First-principles data

LaTiGe₃ [#194], neutral germanium vacancy, 30 atoms per supercell; r2SCAN; average nearest-neighbor outward relaxation at the defect site: 0.035 Å; maximum atomic displacement in the host lattice: 0.097 Å
RhCu5 [P4/mmm], (110) surface, 3.7 Å film; PBEsol; vacuum work function: 4.91 eV
Mg₃RhPt₂In₃ [#157], neutral indium antisite on the platinum site, supercell size: 54 atoms, reference: pure elements; PBEsol; formation energy: 1.12 eV
Tl₂PtCl₄Br₂ [#139]; PET-MAD-S 1.6 (machine-learned potential); enthalpy of formation: -0.96 eV/atom
CoPt2Al4 [R-3m], neutral Pt vacancy, 28-atom cell, from the pure elements; OFR2 (remark: doubtful: it includes the strain energy of another functional's geometry); formation energy: 3.49 eV
Sb2Se5 [C2/m]; rev-vdW-DF2 (remark: doubtful); volume: 30.7 Å3/atom
ScZrZn₃ [#63], (010) face, t_film = 12.7 Å; r2SCAN; E_surf: 1.24 J m⁻²
Ba₂ZnO₃ [#15], substitutional manganese impurity at the zinc site, substitution level 1/4; mTASK; net spin magnetic moment per cell: 5 μ_B
Pb₃S₂Se [#11], (010) face, t_film = 12.0 Å; WC (remark: doubtful: it includes the strain energy of another functional's geometry); E_surf: 0.28 J m⁻²
In5GaSe4S2 [P3m1]; BEEF-vdW; calculated largest spacing between adjacent energy levels near the Fermi level: 0.604 eV; calculated energy separation between the highest filled and lowest empty states: 0.604 eV
ZrTi5C6 [P-3m1], neutral Ti vacancy (site 3 of 3), 48-atom cell, from the pure elements; r²SCAN+rVV10 (remark: doubtful: the cell's symmetry or starting geometry may have kept it from a lower structure); formation energy: 9.81 eV
AgAuCuSn [#11], (100) face, t_film = 10.2 Å; PBEsol; E_surf: 0.72 J m⁻²
V₄Mo₃ [#166], (0001) face, t_film = 6.2 Å; rMS-RPBEl; vacuum work function: 3.64 eV
ScCoZn [P31m]; HSE06; electronic density of states near the Fermi level (within about 0.4 eV): 0.549 states/eV per atom
Zr₂Ir₆B [#225]; mBEEF; electronic density of states near the Fermi level (within about 0.4 eV): 0.351 states/eV per atom
CuC4N2H4Cl2 [C2/m], sheet, 2 layers; r²SCAN+D3(BJ)-ATM; directionally averaged hole effective mass (harmonic mean): 1.470 m_e; largest atomic spin magnetic moment: 0.609 μ_B
SrV₂O₆ [#12]; HSE06 (remark: doubtful); effective mass of electrons: 1.90 m_e
RhNiAl₂ [#123], substitutional germanium impurity at the aluminum site (site 1 of 2), substitution level 1/12; r2SCAN; ΔE_sub: 1.57 eV
Cs6Tl3Ti3Br16Cl2 [I4mm], far pair; r2SCAN; net spin magnetic moment per cell: 3 μ_B; largest atomic spin magnetic moment: 0.908 μ_B
Sb₂Se₃ [#11], (010) face, t_film = 4.0 Å; SOGGA; electron affinity χ: 3.68 eV [measured: Sb2Se3 (Pnma): electron affinity 4.15 eV]
VCr₂Mn [#216], neutral manganese vacancy, 32 atoms per supercell; r2SCAN (remark: doubtful); average nearest-neighbor outward relaxation at the defect site: -0.014 Å; maximum atomic displacement in the host lattice: 0.040 Å
CsRbHg3Sn2S8 [P1]; PBEsol; enthalpy of formation: -0.56 eV/atom
Ca₂PoTe [#123]; GAM; Voigt–Reuss–Hill shear modulus: 19.05 GPa; E_VRH: 47.18 GPa; ΔE_mix vs. Fm-3m CaPo and Fm-3m CaTe: 8.396 meV atom⁻¹; Hill-averaged Poisson ratio: 0.238; polycrystalline longitudinal sound velocity: 3.396 km s⁻¹; transverse acoustic velocity vT in polycrystalline form: 1.991 km s⁻¹
Ba₂IrZnO₆ [#225], substitutional chlorine impurity at the oxygen site, substitution level 1/18; LDA (remark: not the ground state; doubtful: the moment doesn't fit the electron count, so bands are partly filled on this k-mesh); calculated largest spacing between adjacent energy levels near the Fermi level: 0.217 eV; calculated energy separation between the highest filled and lowest empty states: 0.000 eV
Mg₂CrMn₃S₈ [#166], neutral manganese vacancy, 28 atoms per supercell; HISS; net spin magnetic moment per cell: 23 μ_B; largest atomic spin magnetic moment: 3.856 μ_B
Mg₄Zr₅ [#139], (100) face, t_film = 18.8 Å; PBEsol; E_surf: 1.62 J m⁻²
ordered Hf₀.₂₅Zr₀.₂₅Ti₀.₅S₂ [#2]; HSE06+D3; crystallographic density Dx: 4.070 g/cm³; mean nearest-neighbor separation: 2.444 Å; lattice parameter a: 6.874 Å; lattice parameter b: 6.894 Å; c: 7.037 Å; mean separation ⟨d⟩ between zirconium and its 6 closest neighbors: 2.532 Å
NbW₄MoC₆ [#187], neutral molybdenum antisite on the tungsten site (site 1 of 2), supercell size: 48 atoms, reference: pure elements; PET-MAD-S 1.6 (machine-learned potential); formation energy: 0.11 eV
SnSi₂N₄ [#11]; MACE-MPA-0 (machine-learned potential); Voigt–Reuss–Hill shear modulus: 61.01 GPa; E_VRH: 163.3 GPa; highest zone-center phonon frequency of the computed cell: 873.2 cm-1; Hill-averaged Poisson ratio: 0.339; estimated Vickers hardness (empirical correlation): 9.212 GPa; polycrystalline longitudinal sound velocity: 7.586 km s⁻¹
Ca₃Mg₂Al₇ [#12], (100) face, t_film = 4.6 Å; HSE03 (remark: doubtful: it includes the strain energy of another functional's geometry); E_surf: 0.85 J m⁻²
Mg3PdAl3Sn2 [P-62m]; r2SCAN; calculated band gap Eg: 0.00 eV
La₂AgSi, film, in (010) orientation,, thickness ≈ 9 Å, indices referred to the ordered cell; LDA; electronic density of states near the Fermi level (within about 0.2 eV): 0.994 states/eV per atom